Computed values

At the DFT (PBEsol) level, TiRuGe (Ima2, no. 46) (relaxed using the r2SCAN functional, c the shortest axis and b the longest) shows a Sharvin conductance per unit area through the (001) plane of 0.136 ×10¹⁵ S/m², a Sharvin conductance per unit area through the (100) plane of 0.255 ×10¹⁵ S/m², a Sharvin conductance per unit area through the (010) plane of 0.108 ×10¹⁵ S/m², a Sharvin conductance per unit area through the (110) plane of 0.233 ×10¹⁵ S/m², a Sharvin conductance per unit area through the (101) plane of 0.205 ×10¹⁵ S/m² and a Sharvin conductance per unit area through the (011) plane of 0.138 ×10¹⁵ S/m². At the DD-r2SCAN level, niobium incorporated on the silicon sublattice (Nb_Si) in zinc-blende Si0.5Ge0.5 (atomically ordered alloy, net magnetization 1 μB/cell (q = 0), 2 μB/cell (q = -1)) shows a (0/-) CTL above the VBM of 0.39 eV and a (0/-) CTL below the CBM of 0.70 eV.